First-principles data

reaction MoCp(CO)2(NO)* → Mo(CO)2(NO)* + (Cp)* on Mo(321) precovered with 10.8 NH per nm², 1.67 nm² cell by harmonic transition-state theory on r2SCAN+rVV10//rev-vdW-DF2 (remark: the same calculation in rev-vdW-DF2 missed its lab check on clean surfaces' barriers; the barrier may be far too high, as the path may not begin at the reactant's lowest pose; only an estimate, as no saddle converged; may be too fast, as any rise to the separated fragments isn't counted) => log10 of the reactive uptake coefficient at 300 °C, excluding site blocking by the layer -3.8
the reaction Ru(cymene)(tmm)* → Ru(cyclo[C(C(CH3)2)CHCHC(CH3)CHCH])(tmm)* + H* on Ru(0001) precovered with 7.5 CO per nm², 1.59 nm² cell, cymene: p-cymene, tmm: trimethylenemethane by harmonic transition-state theory on r2SCAN+rVV10//rev-vdW-DF2 (remark: the same calculation in rev-vdW-DF2 missed its lab check on clean surfaces' barriers; the barrier may be far too high, as the path may not begin at the reactant's lowest pose; any barrier to entering the layer is left out; may be too fast, as any rise to the separated fragments isn't counted) => log10 of the reactive uptake coefficient at 300 °C, excluding site blocking by the layer 0.0
CH3CH(CH3)OH* dissociation to CH3CH(CH3)O* and H* on the Ir(111) surface with 1.9 preadsorbed EtCp ligands per nm², 1.61 nm² cell by harmonic transition-state theory on rev-vdW-DF2 (remark: this method missed its lab check on clean surfaces' barriers; any barrier to entering the layer is left out; may be too fast, as any rise to the separated fragments isn't counted) => log10 of the reactive uptake coefficient at 300 °C, excluding site blocking by the layer -1.7